Computed values

PBE+D3(BJ) predicts that a freestanding sheet of 3R-NbSe2 (4-layer-thick film) has a mean nearest-neighbour (NN) spacing of 2.592 angstrom, a height difference Δz between the highest and lowest atoms of 22.08 angstrom and an average interlayer distance d of 6.234 angstrom.

HSE06 predicts that Cd3S2Se in I-4m2 has a calculated E_gap of 1.78 eV.

PBE gives L10 TiGa a mean density of states in a window of roughly ±0.2 eV centred on EF of 0.698 states/eV per atom and an avg. Fermi velocity vF of 4.250 10⁵ m/s.

r²SCAN gives Cd5S4Te in I-4m2 an atomic volume of 27.2 Å³ per atom.

r2SCAN+D4 gives a freestanding sheet of BiAsSeTe2 in R3m (3-layer-thick film) (remark: doubtful) a conduction band minimum below the vacuum level of 4.72 eV.

r2SCAN+SOC predicts that Cu substituting for Pt in Pt in Fm-3m (1 in 27) has a mean density of states in a window of roughly ±0.4 eV centred on EF of 1.248 states/eV per atom.

PBE predicts that a C_N center (site 3 of 3) in ordered Sc0.8Al0.2N in R-3m (1 out of 20) (remark: doubtful) has a total spin moment per cell of 0.005 μB and a max. atomic spin moment ms of 0.001 μB.

HSE06 predicts that a slab model of the (110) surface of SnPtTe4 (roughly 11 Å in thickness, a {100} face of the cubic parent, outermost platinum substituted with hafnium) has a conduction band minimum below the vacuum level of 4.64 eV.